Computed values

crystal, space group, theory, remark, ΔEf [eV/atom]
BaAg2, P6/mmm, RPA@r2SCAN, -, -0.26
ordered Zn0.5Hg0.5PbS2, P-42m, DFT-PBEsol, -, -0.35
SiAsH, R3m, RPA@r2SCAN, -, -0.01
Pb5Si2C, Cmm2, DFT-PBEsol, -, 0.49
TaNiGe, P-6m2, DFT-r2SCAN, -, -0.30
TiCu2Pt, P4mm, MACE-MPA-0 (machine-learned potential), -, -0.33
TiCoSi, P-62m, r2SCAN+rVV10, doubtful: it includes the strain energy of another functional's geometry, -0.76
NbW3, Fm-3m, DFT-r2SCAN, -, -0.07
Sr2LaYAg2Se6, Cm, DFT-PBEsol, -, -1.52
SnGe4O9, C2, optB86b-vdW, -, -1.68
W2RuPt, Cmmm, PET-OMAD-S (machine-learned potential), -, -0.11
SrFeCoSi2, I-4m2, PET-OMat-S (machine-learned potential), -, -0.46
MgCu2Ga, Fm-3m, DFT-HSE06, -, -0.19
HfIn5Pt4, C2/m, DFT-HSE06, -, -0.75
CdHfO3, R-3, RPA@r2SCAN, -, -2.75
Ga5AlSb6, R3, DFT-PBEsol, -, -0.11
ordered Cd0.5Hg0.5S0.25Te0.75, R3m, DFT (LDA), doubtful: it includes the strain energy of another functional's geometry, -0.25
TiTa2B4, Immm, PET-OMAD-S (machine-learned potential), -, -0.97
half-Heusler LiAlGe, -, DFT-PBEsol, -, -0.30
ordered Cd0.4Zn0.6S0.8Se0.2, I-4m2, DFT-HSE06, -, -0.87
Mg2Zn2Se3Te, C2, DFT-HSE06, -, -1.04
Ga4Al2As5Sb, P3m1, PET-OMat-S (machine-learned potential), -, -0.30
RbTlHfF6, P312, DFT-PBEsol, -, -3.14
ordered Cd0.5Mg0.5S0.25Se0.75, P3m1, SevenNet-0 (machine-learned potential), -, -0.95